crystal & case & functional & remark & result \\
\hline
gaseous MoF3(NH2) & name: amidotrifluoromolybdenum & PBE0-D3(BJ)//ωB97X-D3(BJ) & not checked against measurements & vertical ionisation energy (VIE) 8.73 eV; IP_ad 8.11 eV; vertical electron affinity 0.46 eV; adiabatic electron affinity (EA_a) 1.48 eV; negative-ion vertical detachment energy 2.54 eV \\
gaseous NbBr & name: niobium monobromide & CCSD(T)//ωB97X-D3(BJ) & not checked against measurements & vertical ionisation energy (VIE) 7.18 eV; IP_ad 7.07 eV; vertical electron affinity 1.06 eV \\